Calculations on bis(ethylcyclopentadienyl)ruthenium adsorbed on a full inhibitor layer of acetone (bound by acetone → C3H5O* + ½ H2; 3.4 per nm²) on pristine (100) surface of TiN (1.78 nm² periodic slab model) with transition-state theory on r2SCAN+rVV10 (remark: not checked against measurements; with estimated vibrations) yield an Arrhenius activation energy for molecular desorption (250 °C) of 0.59 eV, a log10(ν_des / s⁻¹) for desorption of the intact molecule at 250 °C of 18.2, a log10[k_des,mol (s⁻¹)] at 150 °C of 11.2 and a log10[k_des,mol (s⁻¹)] at 250 °C of 12.5.

With transition-state theory on HSE06-D3(BJ)//r2SCAN+rVV10, we obtain for the reaction [C6H6N]* + Hf(NO3)4 → NO3* + [C6H6N]Hf(NO3)3 at a full inhibitor layer of aniline (bound by aniline + OH* → C6H6N* + H2O; 4.2 per nm²) on amorphous HfO2 with 6.7 OH per 100 Å² of surface (1.19 nm² supercell, gas pressure 10 Pa) (remark: not checked against measurements; from a constrained structure, not a true saddle; one patch of a glass that a learned potential made; the true top may be higher; with estimated vibrations) a lg(r_net / s⁻¹) per site, competing pathways excluded, T = 150 °C of -19.0, a lg(r_net / s⁻¹) per site, competing pathways excluded, T = 250 °C of -16.1 and a lg(r_net / s⁻¹) per site, competing pathways excluded, T = 350 °C of -14.1.

Calculations on the reaction MoO2Br2 → MoO2Br* + Br* at a full inhibitor layer of bis(dimethylamino)dimethylsilane (bound by SiMe2(NMe2)2 → SiC4H12N* + C2H6N*; 1.3 per nm²), less one molecule per cell, on clean tungsten (110) surface (1.48 nm² periodic slab model) with r2SCAN+rVV10 (remark: not checked against measurements; an unconfirmed saddle; other bonds change too) yield an apparent barrier (transition state vs. separated reactants) of -4.84 eV and a ΔE_TS = E_TS(with inhibitor) − E_TS(without inhibitor), best site on each surface of 0.72 eV.

Calculations on the reaction O-H* + Ru(PhEt)(Et-chd) → O-Ru(Et-chd)(PhEt·H)* (Ru(PhEt)(Et-chd) = (1-ethyl-1,4-cyclohexadiene)(ethylbenzene)ruthenium) on α-cristobalite SiO2(101) with 4.9 single silanols per nm² (1.63 nm² cell, gas at 10 Pa) with transition-state theory on r2SCAN+rVV10 (remark: this method missed its lab check on sticking probabilities; a lower path may exist; with estimated vibrations) yield a log10 of the pre-exponential factor for the reaction from the adsorbed state in s⁻¹ at 250 °C of 12.5 and a lg(k/s⁻¹) for the reaction starting from the adsorbed state, 250 °C of -4.6.